Calculated properties

- MgO in Fm-3m, B on Mg's site, net spin 0 μB at charge +1 and 1 μB at charge 0: r2SCAN mass-weighted atomic displacement between the relaxed +1 and 0 charge states 1.48 amu^½ Å, maximum atomic displacement between charge states +1 and 0 0.22 angstrom
- monoclinic (P21/c) HfO2 with Ho on 6.25% of the cation sites and compensating vacancies on 1.56% of the O sites, stress-free, one quasi-random Hf30Ho2O63 cell: HSE06 (remark: not checked against measurements; 4f levels left out) calculated E_g (counting any defect levels) 5.43 eV
- sapphire (Al2O3), substitutional Na impurity at the Al site (NaAl), overall spin moment 2 μB when the defect charge is +2, 3 μB when it is +1, metastable arrangement when it is +1: HISS (remark: the spin is unsure; a lower electronic state was found; such values missed their lab check) vertical PL energy, conduction band electron captured by the defect at q = +2 2.99 eV, vertical hole photoionization energy of the defect in charge state +2 6.45 eV
- surface reaction SiH3Cl* → SiH3* + Cl* over Si-terminated Mo3Si(110) with a preadsorbed Cl density of 8.9 per nm², cell cross-section 1.35 nm^2: RPBE//rev-vdW-DF2 (remark: the saddle has no imaginary mode on a rigid slab; the layer rearranges into a higher form than its reference, and a lower one may exist; DFT didn't follow the whole path; it binds differently on the clean surface) transition-state destabilization relative to the clean surface, both energies referenced to the gas (positive = less stable) 4.79 eV
- P on the Si site at the (101) twin boundary in C54 TiSi2, Γ = 1/0.80 atoms/nm², orthorhombic axes labelled so that a < b < c: PBEsol (remark: not checked against measurements) Rice-Wang change in work of separation per solute atom, solute at its most stable site on either fracture surface (negative if embrittling) -0.41 eV
- a single V adatom on W(100): r2SCAN+rVV10 (remark: the program warned about an electronic state; the slab's magnetism may be an artefact) shortest distance to an W atom at the most stable adsorption site 2.50 angstrom, height above the topmost atom of the clean surface at the most stable adsorption site 1.36 angstrom, Bader charge in the most favourable adsorption site 0.30 e, unsigned Hirshfeld spin moment of the adatom in its ground-state adsorption site 0.26 Bohr magnetons
- reaction MoO2F2 + (CH3)3CNH2 → MoO2((CH3)3CNH)F + HF in the gas phase: PBE0-D3(BJ)//ωB97X-D3(BJ) (remark: the same calculation in ωB97M-V missed its lab check on activation energies; the saddle lies below the separated products) ΔH‡(298 K) relative to separated reactants on the singlet surface 11.3 kJ mol⁻¹
- amorphous InZnO_x (In/Zn = 5/1), O atom (of a hydroxyl; neighbours In at 2.26 Å (which has 6 O), In at 2.30 Å (5 O), In at 2.33 Å (6 O); H at 1.007 Å; 1.01 Å from the defect) at interstitial H (charge +1; as a hydroxyl; nearest metals In at 2.6 Å, In at 2.7 Å, In at 2.8 Å, In at 2.9 Å and In at 3.0 Å), 1 eV broadening, energies calibrated against the measured ZnO peak: r2SCAN with half a core hole (remark: such values missed their lab check; a learned potential made the glass) O K-edge absorption onset at a cross section of 0.25 Mb 532.57 eV, centroid energy of the O K-edge absorption spectrum between 528 and 548 eV 539.70 eV, O K-edge NEXAFS peak position (1st of 3) 534.4 eV, energy position of oxygen K-edge XANES peak 2 of 3 541.1 eV, O K-edge photoabsorption peak location (no. 3 of 3) 544.7 eV
- TaBr dissociation (TaBr* → Ta* + Br*) on Al3Ta(110), Al terminated, at an Al precoverage of 6.5 per nm², cell cross-section 1.4 nm^2: RPBE//rev-vdW-DF2 (remark: this method puts whole depositions too far uphill; an adsorbed state may be short-lived) Δ_rE for separately adsorbed species 0.90 eV
- aqueous equilibrium [TaO(OH)4(H2O)]⁻ + C4H6O5 ⇌ [Ta(C4H3O5)(OH)3]⁻ + 3 H2O, ligand, in any protonation state: L-malate: PBE0-D3(BJ)/SMD//B3LYP-D4 with no outer waters (remark: not checked against measurements, and ωB97M-V/SMD's mean absolute error on binding constants is 9.3 log units) decadic logarithm of K_eq at 25 °C 18.9
- amorphous InGaO_x (In/Ga = 2/1), Ga atom (bonded to 4 O; 3.59 Å from the defect) at an O vacancy (charge 0; the missing O was bonded to 2 In and 2 Ga; nearest metals Ga at 1.6 Å, Ga at 1.7 Å, In at 2.6 Å, In at 2.8 Å and Ga at 3.4 Å): r2SCAN (remark: not checked against measurements; a learned potential made the glass; includes a lasting rearrangement of the glass; with the core hole its sign may differ) initial-state chemical shift of the Ga 1s binding energy from its mean in the defect-free film 0.03 eV, Ga 1s binding energy shift in the initial-state approximation, relative to the same atom without the defect 0.12 eV
- C2H6(ads) on Rh(100): rev-vdW-DF2 maximum C-H bond length within the adsorbate 1.12 angstrom, C–C bond length in the adsorbate 1.52 angstrom
- borosilicate glass with four B to 15 Si (modelled as Si30B8O72), reaction Si-O + NH3 → Si-NH2 + H-O of one molecule with one Si-O bond, at one 1.62 Å bond picked for a low transition state, with the attacked Si bonded to 4 O, and the leaving O to 1 B and 1 Si at an angle of 126° to the bond: transition-state theory on r2SCAN+rVV10 (remark: not checked against measurements; the glass is a bond-switching model; the highest of 2 saddles; rough, as the saddle's unstable mode wasn't resolved; a higher saddle may lie on the way; no tunnelling or back reaction) log10 of the pre-exponential factor in s⁻¹ at 25 °C, including the zero-point contribution 11.9, decadic logarithm of the rate coefficient in s⁻¹ for a molecule in the site neighbouring the bond at 400 °C 4.4, log10 of the rate in s⁻¹, normalized per bond, at the equilibrium gas loading for 1 bar and 400 °C -1.0, log10 of the pre-exponential factor in s⁻¹ at 400 °C, including the zero-point contribution 11.4, decadic logarithm of the rate coefficient in s⁻¹ for a molecule in the site neighbouring the bond at 900 °C 7.1, log10 of the rate in s⁻¹, normalized per bond, at the equilibrium gas loading for 1 bar and 900 °C 1.5
- ferroelectric orthorhombic HfO2, substitutional N impurity at the O site (NO), O site in a shell of 3 Hf, mean radius 2.10 Å, charge states +3 and +2 with net moments of 0 μB and 1 μB respectively: DD-r2SCAN + one-dimensional multiphonon theory with HSE06 coupling (remark: it has rearranged away from the named sites; a lower electronic state was found; the carrier changes its orbital on the way; one vibration describes it poorly; such values missed their lab check badly, and real capture can be far faster) direct NMP hole capture cross section, 300 K, charge state +2 6.2e-20 cm²
- bixbyite In2O3 in Ia-3, Se on O's site, charge +1, spin 1/2, about C1 symmetry, nucleus: O with 4 In at 2.17 to 2.26 Å, 3.31 Å from the atom with the most spin: HSE06 (remark: this charge is never the stable one) smallest-magnitude principal value of the ¹⁷O hyperfine tensor -9.92 MHz, ¹⁷O principal hyperfine coupling constant (middle by magnitude) -10.2 MHz, largest-magnitude principal value of the ¹⁷O hyperfine tensor -28.1 MHz, core-polarisation term of the isotropic ¹⁷O HFCC 4.81 MHz
- TiC in Fm-3m, Re solute, chemical-potential range limited by precipitation of the pure elements or by vacancies forming spontaneously, without other compounds as competing phases: RPBE on r2SCAN geometries (remark: not checked against measurements) activation energy for interstitial diffusion at equilibrium under Ti-rich conditions, referenced to the most stable site 9.12 eV, activation energy for interstitial diffusion at equilibrium under C-rich conditions, referenced to the most stable site 9.62 eV
- gaseous POI2, name: diiodooxophosphorus: G0W0@ωB97X-D3(BJ)//ωB97X-D3(BJ) (remark: not checked against measurements) binding energy of occupied level 13, counted from the highest, with levels of like energy grouped 14.3 eV, binding energy of occupied level 14, counted from the highest, with levels of like energy grouped 14.5 eV, binding energy of occupied level 15, counted from the highest, with levels of like energy grouped 17.7 eV, binding energy of occupied level 16, counted from the highest, with levels of like energy grouped 18.2 eV, binding energy of occupied level 17, counted from the highest, with levels of like energy grouped 21.8 eV, binding energy of occupied level 18, counted from the highest, with levels of like energy grouped 22.8 eV
- ScAl in Pm-3m, Ta migration by the vacancy mechanism, on Sc's site, paired with a vacancy of Sc: optB86b-vdW on r2SCAN geometries (remark: the same calculation in r2SCAN missed its lab check) extrinsic diffusion activation energy (fixed vacancy concentration) 1.60 eV
- BHOC(CF3)(CHC(CF3)(O)) on Ir(100): rev-vdW-DF2 Bader net charge Q_ads -0.46 e, ΔΦ (after minus before adsorption) at one adsorbate per 1.86 nm² 0.16 eV, upper end of the adsorbate's harmonic vibrational spectrum 3062 cm^-1
- fluorine-passivated wurtzite ZnO(10-10) with 11.9 fluorine atoms per nm², ligand transfer F* + AlCl(CH3)2 → CH3* + AlFCl(CH3), which hands CH3 to a top Zn atom (originally bonded to 4 F and 1 O), 1.34 nm^2 surface supercell: RPBE//r2SCAN+rVV10 (remark: not checked against measurements; the surface is metastable, as it has a lower form) relative energy of the most stable bound configuration found, referenced to the separated reactants -1.47 eV, ΔE_rxn from the most strongly bound state found to the separated products 1.27 eV
- gaseous IrCp(C2Me2)(CO), name: (2-butyne)(carbonyl)(cyclopentadienyl)iridium: G0W0@ωB97X-D3(BJ)//ωB97X-D3(BJ) (remark: not checked against measurements) binding energy of occupied level 1, counted from the highest, with levels of like energy grouped 7.4 eV, binding energy of occupied level 2, counted from the highest, with levels of like energy grouped 7.6 eV, binding energy of occupied level 3, counted from the highest, with levels of like energy grouped 8.1 eV, binding energy of occupied level 4, counted from the highest, with levels of like energy grouped 9.1 eV, binding energy of occupied level 5, counted from the highest, with levels of like energy grouped 9.4 eV, binding energy of occupied level 6, counted from the highest, with levels of like energy grouped 10.5 eV
- O at an interstitial site in amorphous In-Ga-Zn oxide (In:Ga:Zn = 2:1:3 at. ratio), at a site where it rests at charge 0 as a peroxide ion, with O bonded to Zn at 1.95 Å, Zn at 2.13 Å, In at 2.24 Å, and O bonded to Zn at 2.02 Å, Ga at 2.16 Å, Zn at 2.47 Å: HSE06 (remark: a learned potential made the glass; not checked against measurements, and a related check on crystals missed; the RPA puts such levels lower in energy; one site in one model) E_c − ε(0/2-) 0.82 eV
- Nb in Im-3m, Sn on Nb's site at the 1/2⟨111⟩ edge dislocation, Burgers vector 1/2⟨111⟩, line along ⟨112⟩, glide plane (110), one defect per 8.0 Å of line: RPBE on PBEsol geometries (remark: the same calculation in r2SCAN missed its lab check in other metals) segregation energy to the dislocation, sign chosen so that positive means attraction 0.09 eV
- CH2CO adsorbed on Al/Ru-terminated RuAl(110): detailed balance with unit sticking on r2SCAN+rVV10//rev-vdW-DF2 (remark: the same calculation in rev-vdW-DF2 missed its lab check on binding energies; some starts fell apart, so it may be short-lived; the slab's lower magnetic state isn't used) log10 of the thermal desorption rate constant k_des in s⁻¹ at 200 °C -6.6, log10 of the thermal desorption rate constant k_des in s⁻¹ at 300 °C -2.4, log10 of the thermal desorption rate constant k_des in s⁻¹ at 400 °C 0.5
- HfSi2 in Cmcm, unsupported (001) film with a thickness of 1.82 nm, made, thickness of 10 atomic planes: r2SCAN relaxed interlayer distance between layers 1 and 2 from the top 1.762 angstrom, relaxed interlayer distance between layers 2 and 3 from the top 1.856 angstrom, relaxed interlayer distance between layers 3 and 4 from the top 1.818 angstrom
- two-step (AB) thermal ALD of Co on single-crystal Co(0001), A = Co(CH2CHCH2)(CO)3, B = CH3CH2OH, doses: 10 Pa for 2 s then 100 Pa for 10 s, with 5 s purges: a mean-field microkinetic model on rev-vdW-DF2 (worse than guessing on published processes) (remark: this model missed its lab check; may miss an oxide, with no Hubbard U; the model has no sink for the precursor's carbon, so any that stays limits growth; saturation is unsure, as dense layers rebuild the surface; no growth of Co, with solid C favoured; that may be false, as this functional puts deposition too far uphill) net per-cycle Co growth at 100 °C 0.00 atoms/nm², net per-cycle Co growth at 200 °C 0.00 atoms/nm², net per-cycle Co growth at 300 °C 0.00 atoms/nm², net per-cycle Co growth at 400 °C 0.00 atoms/nm²
- standard-density a-SiO2 network prepared by the bond-switch technique, reaction Si-O + HCl → Si-Cl + H-O of one molecule with one Si-O bond, transition-state structure at one low-product-energy Si–O bond of 1.63 Å, attacked Si with 4 O neighbours, leaving O with 2 Si neighbours, bond angle 130° to it at the leaving O: r2SCAN+rVV10 (remark: the glass is a bond-switching model) Si–O distance for the scissile bond (attacked to departing atom) 1.78 angstrom, Si···Cl separation of the attacked centre and the guest molecule's Cl 2.54 angstrom, distance between the Cl of the molecule and the transferred H 1.73 angstrom, distance between the leaving O and the transferred H 1.08 angstrom
- HfZrO4 in Pc, Al on Hf's site next to Ti on Hf's site, polar orthorhombic phase, Hf and Zr in alternate (001) planes, charge 0, spin 1/2, about C1 symmetry, nucleus: O with 1 Al at 2.02 Å, 1 Hf at 2.05 Å, 1 Zr at 2.19 Å and 1 O at 2.26 Å, 2.26 Å from the atom with the most spin: r2SCAN on HSE06 geometries (remark: a lower, rearranged state exists; in a test radical the isotropic part was over 25% off the all-electron value) ¹⁷O hyperfine coupling (A_xx + A_yy + A_zz)/3 -68.2 MHz, ¹⁷O dipolar hyperfine coupling T (A∥ = a_iso + 2T) -40.9 MHz
- galena (PbS) in Fm-3m, C on Pb's site: HSE06 (remark: this charge state isn't settled) nearest-neighbour C–S distance, charge state +2 1.70 angstrom, off-center displacement of C (charge state +2) 1.43 angstrom
- monoclinic ZrO2 in P21/c, Au on Zr's site, charge +1, atom: Au with 6 O at 1.97 to 2.10 Å, part of the defect: HSE06 ΔSCF on r2SCAN geometries (remark: such values missed their lab check, which had only other elements; the frozen core may make Au's shifts too large) ΔE_B(Au 4f) relative to Au_Zr (q = -3) 5.41 eV
- β-Si3N4(0001) with 6.0 NH2/nm² and 6.0 NH/nm², band of the antisymmetric deformation of CH3 bonded to N (mixed with the antisymmetric deformation of CH3 bonded to C; scissor of CH2 bonded to C and N; 5 modes per cell) at the reacting site before the step N-Hf(NH2)(NEtMe)2* + NH3 → N-Hf(NH2)2(NEtMe)* + HNEtMe (earlier: Hf(NEtMe)4 binds at N-H and loses NEtMe as HNEtMe, then NH3 replaces the grafted group's NEtMe with NH2, releasing HNEtMe), supercell cross-section 1.5 nm²: PBEsol (remark: not checked against measurements) infrared intensity I_⊥ (per cell, field perpendicular to the surface plane) 4.5 km/mol
- AlSb in F-43m, primary Al recoil, 4-fold coordinated by Sb, 144 atoms in the cell, 0 K, knock-on direction ≈3° from [111] and 3° from an outward bond vector, Sb atom 2.7 Å ahead and 0.1 Å off that line, one run with recoil energy 13.1 eV: r2SCAN molecular dynamics time to peak potential energy 13.9 fs, distance between the recoiling atom and its original site at the time of maximum PE 1.03 angstrom, minimum Al–Al pair separation r_min attained in the simulation box 2.47 angstrom, shortest Al-Sb interatomic distance in the supercell during the trajectory 1.71 angstrom, minimum Sb–Sb pair separation r_min attained in the simulation box 2.94 angstrom